r²SCAN+rVV10 run on tetragonal Li₃BiO₄ [P4₂/mnm], neutral missing oxygen atom, μ_O at the O-rich limit finished: formation energy E_f = 1.60 eV
r2SCAN run on orthorhombic ZnSc₄Hf(AsO₄)₆ [Imm2], neutral missing oxygen atom, μ_O at the O-rich limit finished: formation energy E_f = 2.06 eV
r2SCAN run on rhombohedral LiAlTi₂O₆ [R3], neutral missing oxygen atom, μ_O at the O-rich limit finished: formation energy E_f = 6.20 eV
r2SCAN run on Ba2ScWO6 [Fm-3m], neutral O vacancy, O-rich finished: formation energy E_f = 6.56 eV
r²SCAN+U run on triclinic MgV₂Si₄O₁₀(OH)F [P1], neutral missing silicon atom, μ_Si at the Si-rich limit finished: formation energy E_f = 4.84 eV
r2SCAN run on tetragonal Mg₂RhCuSb₂ [P-4m2], neutral missing magnesium atom, μ_Mg at the Mg-rich limit finished: formation energy E_f = 1.89 eV
r2SCAN run on tetragonal MgFe₂Ir₄Be [I4₁/amd], neutral missing iron atom, μ_Fe at the Fe-rich limit finished: formation energy E_f = 3.17 eV
r²SCANh run on triclinic Cd₃Zn₄Al₄Se₁₂ [P1], neutral missing cadmium atom, μ_Cd at the Cd-rich limit finished: formation energy E_f = 0.58 eV
r2SCAN run on ZrPd3 [P63/mmc], neutral Pd vacancy, Pd-rich finished: formation energy E_f = 2.14 eV
r2SCAN run on Y8Ir24B5 [Pm-3m], neutral Y vacancy, Y-rich finished: formation energy E_f = 4.89 eV
r2SCAN run on monoclinic CuAlGeSiP₄ [Pc], neutral missing copper atom, μ_Cu at the Cu-rich limit finished: formation energy E_f = 1.65 eV
r²SCAN+U run on LiMg4AlV4O10 [P-1], neutral V vacancy, V-rich finished: formation energy E_f = 0.59 eV